First-principles data

When the third transition state in the aqueous cleavage of the Si-O bond of Si(OH)2F-OH by H3PO4 with H3O⁺ (3 further explicit waters, etchant at 1 mol/L, its parts already together, associative path; at this point: Si-O breaks) is calculated with B3LYP-D4/C-PCM, the distance between the central Si and the leaving O is 2.301 Å and the absolute value of the imaginary frequency is 142 1/cm.
When Si(OH)3-OSi(OSiH3)3 + H2O in water, first intermediate of Si-O bond hydrolysis (cluster model of SiO2) (3 further explicit waters, in pure water, associative path; at this point: adduct) is calculated with B3LYP-D4/C-PCM, the distance between the central Si and the leaving O is 1.716 Å.
When the second transition state of Si-O bond breaking during aqueous etching of SiO2 with H3PO4 (modeled by the SiF3-OSiF3 cluster) (3 further explicit waters, etchant at 1 mol/L, associative path; at this point: Si-O forms) is calculated with B3LYP-D4/C-PCM, the distance between the central Si and the leaving O is 1.727 Å, the absolute value of the imaginary frequency is 64 1/cm, the Si···O distance for the bond being formed is 2.975 Å and the angle θ between the incipient bond and the bond to the leaving group (LG) is 83 degrees.
We ran B3LYP-D4/C-PCM on the second transition state in the aqueous cleavage of the Si-O bond of SiF3-OHf(OH)3 (a cluster model of a silicate of Hf) by HF (3 further explicit waters, etchant at 1 mol/L, associative path; at this point: 2 H transfers) and found that its distance between the central Si and the leaving O is 1.648 Å and its absolute value of the imaginary frequency is 559 1/cm.
We ran B3LYP-D4/C-PCM on the third transition state in the aqueous cleavage of the Si-O bond of Si(OH)2-O in the ring Si(OH)2O(SiH2O)3 (a cluster model of SiO2) by H2PO4⁻ (3 further explicit waters, etchant at 1 mol/L, associative path; at this point: Si-O breaks) and found that its distance between the central Si and the leaving O is 2.208 Å and its absolute value of the imaginary frequency is 79 1/cm.
When Si(OSiH3)(OH)2-OSiH3 (SiO2 cluster model) + H2O at TS1 of aqueous Si-O bond cleavage (4 further explicit waters, in pure water, associative path; at this point: Si-O forms) is calculated with B3LYP-D4/C-PCM, the distance between the central Si and the leaving O is 1.644 Å, the absolute value of the imaginary frequency is 112 1/cm, the Si···O distance for the bond being formed is 2.284 Å and the angle θ between the incipient bond and the bond to the leaving group (LG) is 79 degrees.
We ran B3LYP-D4/C-PCM on the 2nd intermediate of water cleaving the Si–O bond of SiF3–OSi(OH)3 (cluster model, SiO2) in aqueous solution (6 further explicit waters, in pure water, associative path; at this point: adduct) and found that its distance between the central Si and the leaving O is 1.646 Å.
We ran B3LYP-D4/C-PCM on the first transition state in the aqueous cleavage of the Si-O bond of Si(OSiH3)(OH)F-OSiH3 (a cluster model of SiO2) by HF with HCl (3 further explicit waters, etchant at 1 mol/L, its parts already together, associative path; at this point: Si-F forms and H transfer) and found that its distance between the central Si and the leaving O is 1.617 Å, its absolute value of the imaginary frequency is 198 1/cm, its Si···F distance for the bond being formed is 2.289 Å and its angle θ between the incipient bond and the bond to the leaving group (LG) is 80 degrees.
We ran B3LYP-D4/C-PCM on TS4 of Si-O bond breaking in Si(OH)3-OSi(OSiH3)3 (SiO2 cluster model) by H2O in water (3 further explicit waters, in pure water, associative path; at this point: Si-O breaks) and found that its distance between the central Si and the leaving O is 2.265 Å and its absolute value of the imaginary frequency is 131 1/cm.
When the pre-reaction adduct for gas-phase formation of Si(OH)(OCH3)2(CH2CH2CH3) and Si(OCH3)(OSiH3)3 from Si(OCH3)3(CH2CH2CH3) and Si(OH)(OSiH3)3 (singlet; second reactant: a molecular model of a lone silanol; surface modeled: silica) is calculated with ωB97X-D3(BJ), the Si-O distance (shorter bond that the reaction breaks) is 1.62 Å, the Si-O Mayer bond order (shorter bond that the reaction breaks) is 1.31, the Si-O distance (longer bond that the reaction breaks) is 1.64 Å, the Si-O Mayer bond order (longer bond that the reaction breaks) is 1.13, the bond distance d_Si–O of the shorter bond created by the reaction is 3.15 Å and the Mayer bond order (MBO) of the shorter Si–O bond made in the reaction is 0.00.
We ran B3LYP-D4/C-PCM on SiF3-OSi(OH)3 + H2O in water, first intermediate of Si-O bond hydrolysis (cluster model of SiO2) (1 further explicit water, in pure water, associative path; at this point: adduct) and found that its distance between the central Si and the leaving O is 1.627 Å.
We ran B3LYP-D4/C-PCM on the third transition state in the aqueous cleavage of the Si-O bond of SiF3-OAl(OH)3⁻ (a cluster model of a silicate of Al) by F⁻ (3 further explicit waters, etchant at 1 mol/L, associative path; at this point: 2 H transfers) (remark: continuum solvation is poor at so high a charge) and found that its distance between the central Si and the leaving O is 1.757 Å and its absolute value of the imaginary frequency is 986 1/cm.
When the first intermediate in the aqueous cleavage of the Si-O bond of Si(OH)3-OH by acid hydrolysis with H3O⁺ (6 further explicit waters, etchant at 1 mol/L, associative path; at this point: adduct) is calculated with B3LYP-D4/C-PCM, the distance between the central Si and the leaving O is 1.850 Å.
We ran B3LYP-D4/C-PCM on the third transition state for neutral hydrolysis of the Si-O bond of Si(OSiH3)F2-OSiH3, a cluster model of SiO2, in pure water (4 further explicit waters, in pure water, associative path; at this point: 2 H transfers) and found that its distance between the central Si and the leaving O is 1.842 Å and its absolute value of the imaginary frequency is 538 1/cm.
When the second intermediate formed when F⁻ cleaves the Si-O bond of SiF3-OSi(OH)3 (cluster model of SiO2) in water (6 further explicit waters, etchant at 1 mol/L, associative path; at this point: adduct) is calculated with B3LYP-D4/C-PCM, the distance between the central Si and the leaving O is 1.749 Å.
When the TS2 structure for aqueous-phase Si–O scission of Si(OSiH3)F2-OSiH3 (a molecular model of SiO2) by the OH⁻ anion (4 further explicit waters, etchant at 1 mol/L, associative path; at this point: Si-O breaks) is calculated with B3LYP-D4/C-PCM, the distance between the central Si and the leaving O is 2.729 Å and the absolute value of the imaginary frequency is 71 1/cm.
We ran B3LYP-D4/C-PCM on the second intermediate in the aqueous cleavage of the Si-O bond of Si(OH)3-OC2H5 (a cluster model of deposited SiO2) by water (helped by H3PO4) (3 further explicit waters, etchant at 1 mol/L, associative path; at this point: adduct) and found that its distance between the central Si and the leaving O is 2.053 Å.
When the second intermediate in the aqueous cleavage of the Si-O bond of Si(CH3)2(OH)-OSi(OH)3 (a cluster model of a low-k organosilicate) by HF with H3PO4 (3 further explicit waters, etchant at 1 mol/L, its parts already together, associative path; at this point: adduct) is calculated with B3LYP-D4/C-PCM, the distance between the central Si and the leaving O is 1.882 Å, the Si–F distance to the incoming group is 1.814 Å and the angle θ between the newly formed bond and the bond to the leaving group (LG) is 169 degrees.
We ran B3LYP-D4/C-PCM on the second transition state in the aqueous cleavage of the Si-O bond of Si(CH2CH2CF3)(OH)2-OSiH3 (a cluster model of a low-k film or a silane's monolayer) by acid hydrolysis with H3O⁺ (3 further explicit waters, etchant at 1 mol/L, associative path; at this point: Si-O breaks and H transfer) and found that its distance between the central Si and the leaving O is 2.065 Å and its absolute value of the imaginary frequency is 510 1/cm.
We ran B3LYP-D4/C-PCM on the intermediate in the aqueous cleavage of the Si-O bond of Si(C(CH3)3)(OH)2-OSiH3 (a cluster model of a low-k film or a silane's monolayer) by acid hydrolysis with H3O⁺ (3 further explicit waters, etchant at 1 mol/L, associative path; at this point: adduct) and found that its distance between the central Si and the leaving O is 1.892 Å.
We ran B3LYP-D4/C-PCM on the first transition state in the aqueous cleavage of the Si-O bond of Si(OSiH3)2(OH)-OH (a cluster model of SiO2) by F⁻ with NH4⁺ (3 further explicit waters, etchant at 1 mol/L, its parts already together, associative path; at this point: Si-F forms) and found that its distance between the central Si and the leaving O is 1.657 Å, its absolute value of the imaginary frequency is 121 1/cm, its Si···F distance for the bond being formed is 2.083 Å and its angle θ between the incipient bond and the bond to the leaving group (LG) is 83 degrees.
When the first transition state in the aqueous cleavage of the Si-O bond of Si(OH)3-OB(OH)2 (a cluster model of borosilicate glass) by HF with H3PO4 (3 further explicit waters, etchant at 1 mol/L, its parts already together, associative path; at this point: Si-F forms and 2 H transfers) is calculated with B3LYP-D4/C-PCM, the distance between the central Si and the leaving O is 1.620 Å, the absolute value of the imaginary frequency is 271 1/cm, the Si···F distance for the bond being formed is 2.293 Å and the angle θ between the incipient bond and the bond to the leaving group (LG) is 84 degrees.
When the first transition state in the aqueous cleavage of the Si-O bond of Si(OH)3-OH by OH⁻ (2 further explicit waters, etchant at 1 mol/L, associative path; at this point: Si-O forms) is calculated with B3LYP-D4/C-PCM, the distance between the central Si and the leaving O is 1.651 Å, the absolute value of the imaginary frequency is 202 1/cm, the Si···O distance for the bond being formed is 2.354 Å and the angle θ between the incipient bond and the bond to the leaving group (LG) is 83 degrees.
We ran B3LYP-D4/C-PCM on the first transition state in the aqueous cleavage of the Si-O bond of SiF3-OZr(OH)3 (a cluster model of a silicate of Zr) by acid hydrolysis with H3O⁺ (3 further explicit waters, etchant at 1 mol/L, associative path; at this point: Si-O forms and H transfer) and found that its distance between the central Si and the leaving O is 1.621 Å, its absolute value of the imaginary frequency is 729 1/cm, its Si···O distance for the bond being formed is 1.879 Å and its angle θ between the incipient bond and the bond to the leaving group (LG) is 88 degrees.